[r2SCAN] monoclinic Cd₂Ge₂As₃N (C2): net magnetization = 0.00 μB/atom
[r2SCAN] orthorhombic Ti₃C(001) (Immm): electron work function = 3.35 eV